Ir(EtCp)(cod) adsorbed on Ir(211) precovered with 1.1 (EtCp) per nm², 1.82 nm² cell, cod: 1,5-cyclooctadiene by rev-vdW-DF2 (remark: the layer rearranges into a higher form than its reference, and a lower one may exist; an adsorbate's ring lies on the surface, and has nearly left its metal; the search may have missed a lower arrangement of the layer) → net Bader charge on the adsorbate -0.34 e, work function change on adsorption -0.60 eV, highest harmonic wavenumber of the adsorbate 3026 cm-1
SiH3SiHSiH3 adsorbed on Si-terminated NiSi2(111) precovered with 7.8 CO per nm², 1.15 nm² cell by rev-vdW-DF2 (remark: the surface itself rearranges; an adsorbed state may be short-lived; the layer has a lower arrangement that the search missed; the layer is metastable) → net Bader charge on the adsorbate 0.17 e, work function change on adsorption -0.11 eV, highest harmonic wavenumber of the adsorbate 2187 cm-1
adsorbed NiCl on Al-terminated NiAl(100) by rev-vdW-DF2 → net Bader charge on the adsorbate -2.07 e, work function change on adsorption (one adsorbate per 1.0 nm²) 0.32 eV, highest harmonic wavenumber of the adsorbate 292 cm-1
SiHI2 adsorbed on Si-terminated IrSi(011) (axes b < a < c) precovered with 4.4 PF3 per nm², 1.57 nm² cell by rev-vdW-DF2 (remark: an adsorbed state may be short-lived) → net Bader charge on the adsorbate 0.10 e, work function change on adsorption -0.07 eV, highest harmonic wavenumber of the adsorbate 2212 cm-1
H adsorbed as a single atom on Ru(10-15) carrying 2.4 CH3C(NCH3)2 fragments/nm², 1.69 nm² cell, Me-amd: N,N'-dimethylacetamidinate by rev-vdW-DF2 → net Bader charge on the adsorbate -0.27 e, work function change on adsorption 0.00 eV, highest harmonic wavenumber of the adsorbate 1099 cm-1
TMGa on the bare TiC(100) surface, undissociated, 0.82 molecules/nm² by r²SCAN+rVV10 (remark: at best metastable, as a reacted form is lower in r2SCAN+rVV10) → net Bader charge on the adsorbate -0.18 e, work function change on adsorption 0.04 eV
O2 adsorbed on Rh(211) precovered with 1.7 (MeCp) per nm², 1.78 nm² cell by rev-vdW-DF2 (remark: the layer rearranges into a lower form than its reference; it may split as it lands) → net Bader charge on the adsorbate -0.73 e, work function change on adsorption 0.20 eV, highest harmonic wavenumber of the adsorbate 732 cm-1
SiHCl3* on Si-terminated PtSi(011) (b < a < c) at a preadsorbed F coverage of 5.1 nm⁻², periodic surface cell of 1.58 square nanometres by rev-vdW-DF2 → net Bader charge on the adsorbate 0.03 e, work function change on adsorption -0.20 eV, highest harmonic wavenumber of the adsorbate 2245 cm-1
ScBr3 adsorbed on Al/Sc-terminated Al3Sc(111) precovered with 10.3 Sc per nm², 1.16 nm² cell by rev-vdW-DF2 (remark: an adsorbed state may be short-lived; it may split as it lands) → net Bader charge on the adsorbate -1.05 e, work function change on adsorption 0.41 eV, highest harmonic wavenumber of the adsorbate 228 cm-1
Al(CH3)F adsorbed on Pt(111) by rev-vdW-DF2 (remark: a bond is so stretched that an adsorbate may be little more than its pieces; some starts fell apart, so it may be short-lived) → net Bader charge on the adsorbate 1.32 e, work function change on adsorption (one adsorbate per 1.29 nm²) -0.06 eV, highest harmonic wavenumber of the adsorbate 3025 cm-1
dicobalt hexacarbonyl tert-butylacetylene adsorbed on bare β-Si3N4(0001), undissociated, 0.67 molecules/nm² by r²SCAN+rVV10 (remark: partly dissociated, with a bond stretched by over 18%; the surface is metastable, as it has a lower form; at best metastable, as a reacted form is lower in r2SCAN+rVV10; a bond of the surface opens) → net Bader charge on the adsorbate -1.08 e, vacuum level shift on adsorption -0.03 eV
SiHCl3 adsorbed on the Cl-precovered (8.1 nm⁻²), Si-terminated (112) surface of tetragonal MoSi2, periodic surface cell of 1.24 square nanometres by rev-vdW-DF2 (remark: the surface itself rearranges; the layer has a lower arrangement that the search missed; may include a further rebuilding of the surface) → net Bader charge on the adsorbate 0.00 e, work function change on adsorption 0.15 eV, highest harmonic wavenumber of the adsorbate 2215 cm-1
TiCl4 adsorbed on Al-terminated γ-TiAl(110) precovered with 17.5 Al per nm², periodic surface cell of 1.37 square nanometres by rev-vdW-DF2 → net Bader charge on the adsorbate -1.28 e, work function change on adsorption 0.46 eV, highest harmonic wavenumber of the adsorbate 405 cm-1
CH3CH(CH2)NCHCH surface species on NiSi(010) with Ni and Si in the outermost layer (axis lengths b < a < c) by rev-vdW-DF2 → net Bader charge on the adsorbate -1.94 e, work function change on adsorption (one adsorbate per 1.16 nm²) -0.82 eV, highest harmonic wavenumber of the adsorbate 3045 cm-1
MoBr3/Mo3Si(110) (Si-terminated, Si precoverage 17.7 nm⁻²), periodic surface cell of 1.35 square nanometres by rev-vdW-DF2 (remark: the surface itself rearranges; an adsorbed state may be short-lived; the search may have missed a lower arrangement of the layer) → net Bader charge on the adsorbate -0.96 e, work function change on adsorption 0.60 eV, highest harmonic wavenumber of the adsorbate 250 cm-1
PH3 adsorbed on AlN(10-10) with one OH on each top Al and one H on each top N, undissociated, 1.08 molecules/nm² by r²SCAN+rVV10 (remark: the surface is metastable, as it has a lower form) → net Bader charge on the adsorbate 0.02 e, vacuum level shift on adsorption -0.15 eV